Computed values

Crystal  Symmetry  System  Method  Remark  Result
Ga3AlP4  P-43m  Co on Ga's site, an ordered alloy  r2SCAN with HSE06 band edges  such peaks were too low in GaN; this method missed its lab check on levels  PL band maximum ħω_max for radiative capture of a CBM electron in charge state 0 1.42 eV
(0001) LaF3 surface  -  ligand transfer F* + B(OCH3)3 → OCH3* + BF(OCH3)2, which hands OCH3 to a top La atom (originally bonded to 9 F), 1.33 nm^2 surface supercell  r2SCAN+rVV10  this method missed its lab check on barriers; a higher saddle may lie on the way; a lower path may exist; the saddle covers only a later part of the step; the saddle covers only part of the step  backward barrier from the adsorbed product state 0.73 eV
splitting of surface-bound SiH3Cl into adsorbed SiH2Cl and one hydrogen adatom on the silicon-terminated (10-12) face of TaSi2 precovered with 15.7 fluorine atoms per square nanometer  -  cell cross-section 1.53 nm^2  RPBE//rev-vdW-DF2  the layer has a lower arrangement that the search missed; the surface itself rearranges; counts from the reactant's rearranged layer; the top may be too high, as its layer is in a higher form than the reactant's; the search may have missed a lower arrangement of the layer; may include a further rebuilding of the surface; the saddle is mainly another motion than the bond's breaking  apparent activation barrier, referenced to the gas-phase reactant 1.55 eV
one zirconium atom on an unsupported 1T-PtSe2 monolayer with two selenium vacancies, one on each side, at the closest possible distance  -  -  rev-vdW-DF2 on r2SCAN+rVV10 geometries  not checked against measurements; may not be converged; assumes that the spin changes freely; leaving the opening costs more  energy barrier for passing through the monolayer from the landing site 0.78 eV